* O vacancy that has trapped two H in amorphous In–Ga oxide of composition In:Ga = 1:1: r2SCAN meta-GGA (remark: a learned potential made the glass; not checked against measurements; the RPA puts such levels lower in energy) transition energy E(+2/0), standard deviation over sites, after any downhill jump in each charge state 0.22 eV
* SiHCl₃* → SiHCl₂* + Cl* step on Si-terminated t-MoSi₂(112) at a CO precoverage of 8.1 nm⁻², 1.24 nm² cell: optB88-vdW//rev-vdW-DF2 (remark: the same calculation in rev-vdW-DF2 missed its lab check on clean surfaces' barriers; the layer has a lower arrangement that the search missed; the barrier may be too high, as the path starts above the reactants' lowest state; the surface itself rearranges; counts from the reactant's rearranged layer; the top may be too high, as its layer is in a higher form than the reactant's; may include a further rebuilding of the surface; a lower path, on which other bonds change too, may exist) transition-state energy referenced to the vapour-phase reactant 0.98 eV
* alpha-Al2O3 in R-3c, La on Al's site next to La on Al's site, in its lowest form at each charge: HSE06 hybrid DFT (remark: the supercell may bias an open shell's anisotropy; not checked against measurements) shift of the defect formation energy on -1.5% hydrostatic volume change, q = -1, Fermi level pinned at the valence band maximum 941 meV, ΔE_form (-2% biaxial strain, (001) plane, q = -1, EF at VBM) 2465 meV, formation energy at -1% strain under [100] uniaxial stress relative to the unstrained crystal, charge state -1, energetically most favourable orientation, Fermi level at the valence band maximum 381 meV, formation energy at +1% strain under [100] uniaxial stress relative to the unstrained crystal, charge state -1, energetically most favourable orientation, Fermi level at the valence band maximum -506 meV
* MgO in Fm-3m, Cd on Mg's site, charge +1, spin 1/2, about D2h symmetry, nucleus: Mg with 6 O at 2.06 to 2.15 Å, 2.15 Å from the atom with the most spin, mean of 4 alike: PBEsol on HSE06 geometries (remark: the isotropic part lacks core polarization) isotropic part of the ²⁵Mg hyperfine tensor 0.95 MHz, b(²⁵Mg) = (A∥ − a)/2 0.06 MHz
* IrH(PF₃)₄* → Ir(PF₃)₄* + H* on Ir(111) already carrying 5.6 × 10¹⁴ CO/cm², 1.61 nm² cell: harmonic transition-state theory on optB88-vdW//rev-vdW-DF2 (remark: the same calculation in rev-vdW-DF2 missed its lab check on clean surfaces' barriers; an adsorbed state may be short-lived; the barrier may be too high, as the path starts above the reactants' lowest state; may be too fast, as any rise to the separated fragments isn't counted) lg(k_fwd/s⁻¹) at 200 °C 0.1, lg(k_fwd/s⁻¹) at 300 °C 2.2, lg(k_fwd/s⁻¹) at 400 °C 3.7
* β-Si3N4(0001) with 6.0 NH2 and 6.0 NH per nm², etch step (*N)2SiF2 + PF5(g) → (*N)SiF3 + *N(PF4) (PF5 breaking the Si-N back bond; once the site has reacted with 1 HF; the site also has a dative bond to *NH2), 1.50 nm² cell: RPBE//r2SCAN+rVV10 (remark: not checked against measurements) energy change on adsorption of the intact reactant (negative if bound) 0.18 eV, reaction energy from separated reactants to product 2.31 eV
* Ru(0001)-(2×2)-O (hcp hollow, 1/4 ML), band of the C-H stretch of CH2 bonded to C and Ru (the lower in wavenumber of 2 such; one mode per cell) at the reacting site after the step Pt(MeCp)Me3 → C9H15Pt* + H* (Pt(MeCp)Me3 dissociates at a C-H bond of the ring's methyl), 1.0 nm² cell: rev-vdW-DF2 (remark: the product may have lower forms) ⟨d⟩ of the stretching bonds 1.108 Å
* defect complex of an oxygen vacancy and an added hydrogen atom near the a-HfO₂/a-Al₂O₃ heterointerface, 5.0 Å into the amorphous Al2O3 from interface 1: TASK (remark: one site in one model; the passivant doesn't stay bonded at the defect; includes a wider rearrangement of the stack; an unsure charge correction; its depth differs with its charge; the same calculation in HSE06 missed its lab check) ε(+3/+1) − E_VBM, a-HfO₂ 2.43 eV
* A-type lanthanum oxide, Si at the La position (Si_La), charge 0, spin 1/2, about Cs symmetry, nucleus: La with 7 O at 2.37 to 2.84 Å, 3.92 Å from the atom with the most spin: PBEsol on HSE06 geometries (remark: hardly checked against measurements for such a metal; this charge is never the stable one; probably depends on the cell's size; the orbital term is left out, and may be large; the isotropic part lacks core polarization) ¹³⁹La isotropic hyperfine coupling constant -2.64 MHz, anisotropic HF constant b of ¹³⁹La (defined by A∥ = a + 2b) 3.24 MHz
* amorphous Ga-Zn mixed oxide with a molar Ga-to-Zn ratio of 1:1, O atom (neighbours Ga at 1.79 Å (which has 4 O), Ga at 1.81 Å (5 O), Zn at 2.03 Å (4 O)), defect-free, quenched sample 3: HSE06 ΔSCF on r2SCAN geometries (remark: not checked against measurements; a learned potential made the glass) O 1s XPS binding energy shift vs. the mean over O atoms in the defect-free film -0.69 eV
* a-In–Ga–Zn–O with cation ratio In:Ga:Zn = 1:3:2, O atom (neighbours Ga at 1.84 Å (which has 3 O), Ga at 1.89 Å (4 O), Zn at 2.01 Å (4 O); 1.87 Å from the defect) at an O vacancy with one H 3.8 Å away (charge -1; as H on metal; the missing O was bonded to 3 Ga; the metals nearest to the vacant site are Ga at 1.4 Å, In at 2.1 Å, Zn at 2.4 Å, Ga at 3.3 Å and Ga at 3.4 Å): r2SCAN meta-GGA (remark: not checked against measurements; a learned potential made the glass; metals trap two of the electrons, and in HSE06 such forms are almost never as stable as charge +1; without the cell's charged background, about 0.2 eV higher per unit of positive charge; with the core hole its sign may differ) ΔEB(O 1s, initial state) with respect to the pristine-film O average -0.25 eV, defect-induced initial-state shift in the O 1s binding energy of the same atom -0.83 eV
* SiH₃CH₃* on Si-terminated IrSi(011) (b < a < c) at a preadsorbed F coverage of 5.1 nm⁻², 1.57 nm² cell: optB88-vdW//rev-vdW-DF2 (remark: the same calculation in rev-vdW-DF2 missed its lab check on clean surfaces; it may split as it lands) energy of adsorption (negative = exothermic) -0.81 eV
* CuPd in Pm-3m, in tension along [100], other stresses relaxed: r2SCAN meta-GGA lateral strain in the [010] direction at 1% elongation -0.4 %, lateral strain in the [010] direction at 2.5% elongation -1.1 %
* clean Pd(111), ordered monolayer of the thiol C8H18S (R-SH → RS* + ½ H2, R = octyl), 4.36 molecules per nm², 2 per cell: optB88-vdW on rev-vdW-DF2 geometries (remark: this kind of calculation missed its lab check; r2SCAN+rVV10's magnetism here may be an artefact; such changes were mostly too negative; noisy by about 0.05 eV) work function change upon coating -1.60 eV
* gaseous Cr(C2H4)(CO)5, name: pentacarbonyl(ethylene)chromium: G0W0@ωB97X-D3(BJ)//ωB97X-D3(BJ) (remark: not checked against measurements) binding energy of the occupied level numbered 7 from the HOMO, degenerate sets counted once 14.5 eV, binding energy of the occupied level numbered 8 from the HOMO, degenerate sets counted once 15.1 eV, binding energy of the occupied level numbered 9 from the HOMO, degenerate sets counted once 15.4 eV, binding energy of the occupied level numbered 10 from the HOMO, degenerate sets counted once 15.9 eV, binding energy of the occupied level numbered 11 from the HOMO, degenerate sets counted once 16.1 eV, binding energy of the occupied level numbered 12 from the HOMO, degenerate sets counted once 16.6 eV
* bare GaN(101̄0) surface, O atom (in O4Ru; bonded to Ru, and to 2 Ga of the surface) of reacted RuO4 (split into O3Ru (on Ga and N) and O (on Ga)), coverage 1.01 per nm²: r2SCAN ΔSCF on r2SCAN+rVV10 geometries (remark: its lab check passed, but had no case like this; other products may be lower; less sure, as electrons probably drifted into a level that the hole pulls down) O 1s core-level binding energy (CLBE, from the surface's pre-adsorption vacuum level, aligned to one measured peak) 534.56 eV
* GaAs (gallium arsenide), vacancy–O defect pair (v_Ga–O_As), charge -2, C3v symmetry, atom: the defect's O, with 3 Ga as neighbours: r2SCAN meta-GGA (remark: the cell may be too small) single-atom spring constant k_max along the stiffest direction with all other atoms clamped 8.90 eV/Å², on-site force constant along the intermediate principal axis (all other atoms fixed) 8.89 eV/Å², smallest eigenvalue of the on-site force-constant matrix with all other atoms held fixed 3.91 eV/Å²
* zinc-blende boron arsenide, Ti at the B position (Ti_B), charge -1, 2 unpaired electrons, Ti relaxed off the site, like an interstitial beside a vacancy: r2SCAN meta-GGA d(Ti–B) for the 3 closest B neighboring Ti or its starting site 2.21 Å, Ti–B bond-stretching force constant k (3 closest B among the neighbours of Ti and of its original site) 5.1 eV/Å², d(Ti–As) for the 3 closest As neighboring Ti or its starting site 2.41 Å, Ti–As bond-stretching force constant k (3 closest As among the neighbours of Ti and of its original site) 8.9 eV/Å², Ti–As distance (4th to 6th nearest As among the neighbors of Ti and of its initial site) 2.60 Å, k_stretch(Ti–As) for the 4th–6th closest As to Ti among those adjacent to it or to its initial site 6.0 eV/Å²
* amorphous In-Ga-Zn oxide (In:Ga:Zn = 3:1:1), In atom (with a share of the trapped electrons; neighbours O at 2.12, 2.17 and 2.33 Å; nearest metal Zn at 2.62 Å; 2.9 Å from the defect) at interstitial H (charge -1; as a hydroxyl; nearest metals Zn at 2.5 Å, Ga at 2.7 Å, In at 2.7 Å, Zn at 2.7 Å and In at 2.9 Å): HSE06 ΔSCF on r2SCAN geometries (remark: not checked against measurements; a learned potential made the glass; it may ionize in a larger cell; metals trap two of the electrons, and in HSE06 such forms are almost never as stable as charge +1; without the cell's charged background, about 0.2 eV higher per unit of positive charge) In 3d XPS binding energy shift vs. the mean over In atoms in the defect-free film -0.68 eV
* Nb₃Al (triniobium aluminide) in Pm3̄n, unsupported 1.76-nm-thick nanosheet with (100) faces, made, 13 atomic layers, both faces Al/Nb-terminated, 300 K, current along the less conductive in-plane <100> axis: r2SCAN meta-GGA (remark: not checked against measurements; magnetic here, unlike the bulk, perhaps spuriously; functionals differ widely on its moments) width-normalized ballistic conductance at ΔEF = -0.2 eV 10.1 G₀/nm, width-normalized ballistic conductance at ΔEF = -0.1 eV 9.06 G₀/nm, width-normalized ballistic conductance at ΔEF = +0.1 eV 8.78 G₀/nm, width-normalized ballistic conductance at ΔEF = +0.2 eV 9.07 G₀/nm
* H diffusion along the coincidence interface of Ru(0001) with N-terminated wurtzite AlN(000-1), matched at 4:3 surface cells, rotated by 30°, AlN strained by 0.5% and 0.5%: r2SCAN meta-GGA (remark: this method missed its lab check; an idealized interface) activation energy for diffusion along [21̄1̄0] (including any defect formation energy) 0.54 eV, activation energy for diffusion along [011̄0] (including any defect formation energy) 0.54 eV, activation energy in the easiest direction minus the bulk value 0.02 eV, minimum Qgb plus segregation energy, relative to lattice diffusion -0.05 eV
* bare β-Ga2O3(010), surface O atom (bonded to 3 Ga; level with the adsorbate-free surface's top heavy atom) beside reacted HCl (split into Cl (on Ga) and H (on O)), coverage 0.73 per nm²: HSE06 ΔSCF on r2SCAN+rVV10 geometries (remark: its lab check passed, but had no case like this; the surface is metastable, as it has a lower form; other products may be lower) O 1s core-level binding energy (CLBE, from the surface's pre-adsorption vacuum level, aligned to one measured peak) 536.52 eV, O 1s relative binding energy (substrate line set to zero) 0.23 eV
* LaF3(0001), ligand transfer F* + Zn(CH3)2 → CH3* + ZnF(CH3), which hands CH3 to a top La atom (originally bonded to 9 F), 1.33 nm² cell: RPBE//r2SCAN+rVV10 (remark: r2SCAN+rVV10 missed its lab check on barriers; a lower path may exist) Ea from the adsorbed state 1.57 eV, energy of the TS referenced to the separated reactants 2.01 eV, backward barrier from the adsorbed product state 0.26 eV
* amorphous In-Ga-Zn oxide (In:Ga:Zn = 10:1:1), O atom (neighbours In at 2.09 Å (which has 5 O), In at 2.22 Å (6 O), In at 2.24 Å (6 O), In at 2.25 Å (6 O)), defect-free, quenched sample 5, 1 eV broadening, energy scale calibrated to ZnO's measured peak: LAK with a full core hole on r2SCAN geometries (remark: not checked against measurements; a learned potential made the glass) peak absorption cross section at the oxygen K edge (1st peak out of 2) 1.27 Mb, oxygen K-edge photoabsorption cross section at peak 2 of 2 0.81 Mb
* solid Hf(C6H10NO2)2(OtBu)2 (C6H10NO2 has SMILES CC([O-])=CC(=O)N(C)C), molecular crystal, space group C2/c, 2 formula units per primitive cell, hypothetical packing copied from the Ti analogue: PBE0-D4//rev-vdW-DF2 (remark: the same calculation in rev-vdW-DF2 missed its lab check on differences between like compounds) sublimation enthalpy ΔH_sub at 298 K 128.2 kJ mol⁻¹
* Ge(100)-(2×1):H,SH (one of each per dimer, SH at the same end of every dimer in a row), band of the bend of SH bonded to Ge and Hf (the lower in wavenumber of 2 such; one mode per cell) at the reacting site after the step S-H* + HfCl4 → S-HfCl3* + HCl, 1.3 nm² cell: rev-vdW-DF2 (remark: not checked against measurements; the product may have lower forms) out-of-plane IR intensity per cell 0.1 km/mol
* an N dangling bond (backed by three Ga) with O in place of the N near the interface of HfO2 on GaN(0001), 1.3 Å into the GaN from interface 2, the N face, (000-1), of GaN against HfO2: HSE06 hybrid DFT (remark: one site in one model; shallow levels aren't counted) thermodynamically stable charge state for all Fermi levels in the GaN gap 0.00 e
* tetragonal SrTiO3 in I4/mcm, Rh on Ti's site, net spin 1 μB at charge 0 and 0 μB at charge -1: DD-r2SCAN (remark: depends on the cell's size; may include a distortion of the host itself) (-/0) thermodynamic transition level above the valence band edge 1.49 eV, (-/0) thermodynamic transition level below the conduction band edge 2.26 eV
* amorphous In-Ga mixed oxide with a molar In-to-Ga ratio of 1:5, O atom (bonded to 1 In and 2 Ga at 1.82 to 2.11 Å), defect-free, quenched sample 7: r2SCAN meta-GGA (remark: such values missed their lab check; a learned potential made the glass) ¹⁷O QCC (C_Q) 6.06 MHz, η (EFG) 0.19
* reaction Co(Me-amd)2* → Co(Me-amd)* + Me-amd* on Co/Si-terminated CoSi(100) precovered with 6.4 Cl per nm², 1.56 nm² cell, Me-amd: N,N'-dimethylacetamidinate: harmonic transition-state theory on rev-vdW-DF2 (remark: this method missed its lab check on clean surfaces' barriers; the barrier may be far too high, as the path may not begin at the reactant's lowest pose; no saddle, and the path may rise further; may be too fast, as any rise to the separated fragments isn't counted; DFT didn't follow the whole path) lg(k_fwd/s⁻¹) at 200 °C 7.0, lg(k_fwd/s⁻¹) at 300 °C 8.1, lg(k_fwd/s⁻¹) at 400 °C 8.9, log10 of the reactive sticking coefficient at 300 °C, neglecting site blocking by the layer 0.0
* a-In–Ga–Zn–O with cation ratio In:Ga:Zn = 2:3:1, O atom (bonded to 2 In and 1 Ga; to 3 In and 1 Ga without the defect; 3.42 Å from the defect) at interstitial H (charge -1; as a hydroxyl; nearest metals Zn at 2.4 Å, Ga at 2.6 Å, In at 2.7 Å, In at 2.8 Å and Ga at 3.0 Å): HSE06 on r2SCAN geometries (remark: such values missed their lab check; a learned potential made the glass; it may ionize in a larger cell; metals trap two of the electrons, and in HSE06 such forms are almost never as stable as charge +1) ¹⁷O QCC (C_Q) 3.34 MHz
* C-for-O substitution near the interface of a-SiO₂ capping a-InGaZnO₄ (model 2), 1.7 Å into the amorphous SiO2 from interface 1: HISS (remark: one site in one model; shallow levels aren't counted; includes a wider rearrangement of the stack; a more oxidized form may be more stable) stable charge state at the VBM of amorphous InGaZnO₄ 4 e